LDA run on Ca-Y-Cu compound CaY₂Cu₆ in P6/mmm, neutral yttrium monovacancy, 27-atom cell finished: density of states within about 0.4 eV of the Fermi level = 0.543 states/eV per atom
mBEEF run on Sr-Pd-Al compound SrPd₄Al₈ in C2/m finished: density of states within about 0.4 eV of the Fermi level = 0.274 states/eV per atom
HSE06 run on In₃PAs₂ in P3̄m1, neutral indium monovacancy (next to 6 As), 24-atom cell finished: density of states within about 0.4 eV of the Fermi level = 0.454 states/eV per atom
r2SCAN+SOC run on magnesium titanium indium nitride (MgTi₄InN₂) in P6̄m2, phosphorus-for-nitrogen substitution, 1 in 8 finished: density of states within about 0.4 eV of the Fermi level = 0.542 states/eV per atom